DFT results

With PBEsol, we obtain for MnFePtCo (space group P4mm, No. 99) (under uniaxial strain of -4.5% in the [001] direction) a near-Fermi-level density of states (DOS, window half-width ≈ 0.2 eV) of 0.739 states/eV per atom, a spin polarization around the Fermi energy of -53.79 % and a largest local magnetic moment (spin contribution) of 3.413 Bohr magnetons.

Calculations on LaSbN₂Br₂ (space group Pmm2, No. 25) with r2SCAN+D4 (remark: doubtful: the average over energy may be far from the value at the Fermi level itself, and can even change the other way) yield a near-Fermi-level density of states (DOS, window half-width ≈ 0.2 eV) of 0.183 states/eV per atom.

With LDA, we obtain for Ni2STe (space group R3m) (-3.6% biaxial strain in the (0001) plane) a near-Fermi-level density of states (DOS, window half-width ≈ 0.2 eV) of 0.542 states/eV per atom, a ⟨vF⟩ of 5.541 10⁵ m/s, a strain energy Es of 24.90 meV per atom and a mean in-plane stress (negative in compression) of -6.397 GPa.

With PBEsol, we obtain for Cu2CoSnSe4 (space group I-42m) a near-Fermi-level density of states (DOS, window half-width ≈ 0.2 eV) of 0.506 states/eV per atom, a spin polarization around the Fermi energy of -38.28 % and a largest local magnetic moment (spin contribution) of 1.763 Bohr magnetons.

With PBE, we obtain for ZrTi₃Si₂Ge₂ (space group Pm, No. 6) (P = 4 GPa) a near-Fermi-level density of states (DOS, window half-width ≈ 0.2 eV) of 0.412 states/eV per atom.

With LDA, we obtain for MnFe3Pt2Pd2 (space group Pmmm) a near-Fermi-level density of states (DOS, window half-width ≈ 0.2 eV) of 1.367 states/eV per atom, a spin polarization around the Fermi energy of -17.34 % and a largest local magnetic moment (spin contribution) of 2.785 Bohr magnetons.

Calculations on Ge₂InSbTe₅ (space group Cm, No. 8) (same cell size and shape as Ge₂BiSbTe₅) with PBE (remark: doubtful) yield a near-Fermi-level density of states (DOS, window half-width ≈ 0.2 eV) of 0.157 states/eV per atom.

With PBEsol, we obtain for TiSi₂C₃ (space group P3m1, No. 156) a near-Fermi-level density of states (DOS, window half-width ≈ 0.2 eV) of 0.343 states/eV per atom.

With LDA, we obtain for TiReGe (space group P-62m) (-1% uniaxial strain along [11-20]) (remark: doubtful: the k-mesh, or the interpolation on it, may be too coarse) a near-Fermi-level density of states (DOS, window half-width ≈ 0.2 eV) of 0.244 states/eV per atom.

Experiment gives Sb (R-3m) a shear modulus of 19.3 GPa, a Poisson's ratio of 0.33 (293 K) and a longitudinal speed of sound of 3.4 km/s. Experiment gives Sb (rhombohedral, R-3m) a Young's modulus of 78 GPa. Calculations on Sb (space group Im-3m) with r2SCAN yield a near-Fermi-level density of states (DOS, window half-width ≈ 0.2 eV) of 0.589 states/eV per atom, a ⟨vF⟩ of 14.77 10⁵ m/s, an isotropic shear modulus μ (Hill approximation) of 23.79 GPa, an E_VRH of 63.53 GPa, a Poisson's ratio (Voigt–Reuss–Hill average) of 0.336 and a longitudinal sound velocity vl (polycrystalline) of 3.572 km/s.

Calculations on Ti₂HfMoC₄ (space group C2/m, No. 12) (+2.4% strain along the [010] axis, no transverse cell relaxation) with r2SCAN yield a near-Fermi-level density of states (DOS, window half-width ≈ 0.2 eV) of 0.318 states/eV per atom, a strain energy Es of 9.840 meV per atom and a σ (uniaxial, tension positive) of 12.19 GPa.

With PBE, we obtain for Li₂NbOsO₆ (space group R3, No. 146) ((0001) biaxial strain, ε = -1.6%) (remark: doubtful) a near-Fermi-level density of states (DOS, window half-width ≈ 0.2 eV) of 0.365 states/eV per atom.

With PBE, we obtain for La₂BiAlO₆ (space group P4/mmm, No. 123) (remark: doubtful) a near-Fermi-level density of states (DOS, window half-width ≈ 0.2 eV) of 0.312 states/eV per atom.

Calculations on Co₃Cu₂ (space group P3̄m1, No. 164) (under uniaxial strain of +3.6% in the [0001] direction) with BLYP yield a near-Fermi-level density of states (DOS, window half-width ≈ 0.2 eV) of 0.700 states/eV per atom, a spin polarization around the Fermi energy of -53.46 % and a largest local magnetic moment (spin contribution) of 1.552 Bohr magnetons.

With PBEsol, we obtain for ordered TaGa₀.₅Al₀.₅ (space group Pmmm, No. 47) ((001) biaxial strain, ε = -2.25%) a near-Fermi-level density of states (DOS, window half-width ≈ 0.2 eV) of 0.397 states/eV per atom, a ⟨vF⟩ of 5.705 10⁵ m/s, a strain energy Es of 21.11 meV per atom and a mean in-plane stress (negative in compression) of -9.279 GPa.

With SCAN, we obtain for CoNiGeSi (space group Pmc2₁, No. 26) a near-Fermi-level density of states (DOS, window half-width ≈ 0.2 eV) of 0.322 states/eV per atom.

With PBEsol, we obtain for Sr2ZrNbO6 (space group P4/mmm) (at 4 GPa) a near-Fermi-level density of states (DOS, window half-width ≈ 0.2 eV) of 0.216 states/eV per atom.

Calculations on CoRuGeSi (space group P2₁, No. 4) with LDA (remark: doubtful) yield a near-Fermi-level density of states (DOS, window half-width ≈ 0.2 eV) of 0.734 states/eV per atom.

With PBE, we obtain for Zr₂TaNb₂N₅ (space group Imm2, No. 44) (+3% strain along the [100] axis, no transverse cell relaxation) a near-Fermi-level density of states (DOS, window half-width ≈ 0.2 eV) of 0.395 states/eV per atom and a σ (uniaxial, tension positive) of 12.81 GPa.

In experiments on CsCuCl3 (hexagonal, P6122), the ordered moment is 0.58 μB (for Cu, 4.2 K). Calculations on high-temperature hexagonal CsCuCl3 (space group P63/mmc) with LDA yield a near-Fermi-level density of states (DOS, window half-width ≈ 0.2 eV) of 0.889 states/eV per atom, a spin polarization around the Fermi energy of -86.49 % and a largest local magnetic moment (spin contribution) of 0.517 Bohr magnetons.

With PBE, we obtain for Ge₃C (space group P6₃mc, No. 186) a near-Fermi-level density of states (DOS, window half-width ≈ 0.2 eV) of 0.179 states/eV per atom.

Calculations on Ti3VC2N2 (space group R3m) (-4.5% biaxial strain in the (0001) plane) with PBE yield a near-Fermi-level density of states (DOS, window half-width ≈ 0.2 eV) of 0.387 states/eV per atom.

Calculations on Ti₂V₂Mn₂FeCo (space group P4mm, No. 99) with PBEsol yield a near-Fermi-level density of states (DOS, window half-width ≈ 0.2 eV) of 0.634 states/eV per atom, a spin polarization around the Fermi energy of 27.85 % and a largest local magnetic moment (spin contribution) of 0.547 Bohr magnetons.

With r2SCAN, we obtain for Hf₂Ge₂PI (space group P4mm, No. 99) (same cell size and shape as Hf₂Si₂PI) (remark: doubtful) a near-Fermi-level density of states (DOS, window half-width ≈ 0.2 eV) of 0.175 states/eV per atom.